MgAu2O4 (space group I41/a)
functional: r²SCAN
density: 9.66 g/cm³
energy above competing phases: -17 meV/atom
cohesive energy: 3.81 eV/atom

Th₂CaO₅ (space group #14)
functional: an independent-particle absorption spectrum (r²SCAN, shifted to HSE06's gap)
theoretical height of the onset of absorption above the band gap: 0.13 eV
birefringence at 589 nm: 0.037
refractive index at 589 nm: 2.04

HfBa₆Te₄S₆ (space group #147)
functional: HSE
theoretical least direct gap: 1.05 eV

Na2SnSCl2 (space group Imm2)
functional: r²SCAN+rVV10
net magnetic moment: 0.0 μB per atom

WSc₂C₃ (space group #12)
functional: r²SCAN
volume: 11 Å³ per atom

LiSbP₂O₇ (space group #5)
functional: r²SCAN
net magnetic moment: 0.0 μB per atom

LiAlSi7As2 (space group P63mc)
functional: r²SCAN
density: 2.75 g/cm³
energy above competing phases: 51 meV/atom
cohesive energy: 4.15 eV/atom

Ga₅Zn₃Ba₄ (space group #187)
functional: r²SCAN
remark: the magnetic order is undecided
net magnetic moment: 0.0 μB per atom

Bi₈SnGa₄Zn₆Rb₄Sb₄ (space group #121), temperature: 300
functional: Boltzmann equation in PET-MAD, on a structure that the potential relaxed and DFT didn't
share of the lattice thermal conductivity that is tunnelling between modes at 300 K by the Boltzmann equation in a learned potential: 14.24 %
share of the heat-carrying phonons' scattering that is by four-phonon collisions at 300 K by the Boltzmann equation in a learned potential: 14.9 %
free path beyond which half of the heat is carried at 300 K by the Boltzmann equation in a learned potential: 28.9 nm
lattice thermal conductivity along a at 300 K by the Boltzmann equation in a learned potential: 0.69 W/(m K)
lattice thermal conductivity along b at 300 K by the Boltzmann equation in a learned potential: 0.69 W/(m K)
lattice thermal conductivity along c at 300 K by the Boltzmann equation in a learned potential: 0.83 W/(m K)

BiRbCs₂Te₃ (space group #198), (100) surface plane
functional: r²SCAN+rVV10
ionization potential: 4.1 eV

Os₇V₂C (space group #187)
functional: r²SCAN
density: 18.53 g/cm³
energy above competing phases: 78 meV/atom
cohesive energy: 7.50 eV/atom
states at Fermi level: 0.61 per eV per atom

ordered Cd₀.₅Zn₀.₅P₂ (space group #20), (110) surface plane
functional: r²SCAN
surface energy: 0.5 J/m²

Ag2CoFeO4 (space group R-3m), gap: HSE06, wavelength: 193, thickness: 500
functional: r²SCAN+U with independent particles and HSE06's gap
absorption coefficient at 193 nm: 127.71 per μm
limiting solar efficiency of a film 500 nm thick: 7.0 %
electronic permittivity by independent particles: 6.80

Cu₃Ge (space group #225)
functional: r²SCAN
formation energy: 0.1 eV per atom

spinel MgRh2O4 (space group Fd-3m)
functional: r²SCAN+rVV10
density: 6.31 g/cm³
energy above competing phases: 13 meV/atom
cohesive energy: 5.06 eV/atom

Mg₅Bi₄Y₁₅AsSe₁₅ (space group #25)
functional: r²SCAN+rVV10
least plasma energy over polarisations: 0.81 eV
ratio of the second-greatest to the greatest of the three principal plasma energies: 0.97
share of sunlight that a flat surface absorbs: 58 %
transmittance of daylight through a film 200 nm thick: 2 %
plasmonic quality −ε1/ε2 at 555 nm: 0.00
reflectance at 555 nm: 20 %